Computed values

crystal & space group & method & result \\
\hline
Lu$_2$Ni$_3$Si$_5$ & Ibam & r2SCAN meta-GGA & Lu 5d orbital occupancy per atom 2.5; band center ε_5d − E$_F$ of occupied Lu states -3.65 eV; Lu 4f orbital occupancy per atom 14; band center ε_4f − E$_F$ of occupied Lu states -5.08 eV; Ni 3d orbital occupancy per atom 8.9; band center ε_3d − E$_F$ of occupied Ni states -3.02 eV \\
CaAu2Sb & Pmmm & r2SCAN meta-GGA & Au 5d orbital occupancy per atom 9.8; band center ε_5d − E$_F$ of occupied Au states -4.58 eV; Sb 5s orbital occupancy per atom 1.8; band center ε_5s − E$_F$ of occupied Sb states -9.56 eV; Sb 5p orbital occupancy per atom 4.0; band center ε_5p − E$_F$ of occupied Sb states -3.20 eV \\
NiSnF$_6$ & C2/m & r²SCAN+U & F 2p orbital occupancy per atom 5.7; centre of gravity of the occupied F 2p states with respect to the top of the valence band -2.72 eV \\
Cs$_4$RbCuO$_2$Se & P4/mmm & r²SCAN+rVV10 & electron eff. mass (ab plane) 0.83 m_e; electron effective mass along c 0.45 m_e \\
ZrGa$_2$ & Cmmm & r2SCAN meta-GGA & absorption cross section per particle volume (C$_{abs}$/V) for a small sphere immersed in water, 400 to 700 nm 11 μm²/μm³; absorption cross section per particle volume (C$_{abs}$/V) for a small sphere immersed in water, 700 to 1350 nm 4.6 μm²/μm³ \\
Pd$_8$PtCu$_2$ & C2/m & r2SCAN meta-GGA & Pd-site μ$_{spin}$ magnitude (incl. SOC) 0.04 μB; total spin moment (SOC included) 0.35 μB per formula unit \\
MnOCl & P2$_1$/m & HSE06 hybrid DFT & computed band gap E$_g$ 2.17 eV \\
NH$_4$(HBr)Br & Imm2 & r²SCAN+rVV10 shifted to the HSE06 gap & long-wavelength refractive index 1.66; high-frequency dielectric constant 2.76; 589 nm refractive index 1.69; birefringence Δn at long wavelengths 0.238; Δn(589 nm) 0.262; Abbe's number 34 \\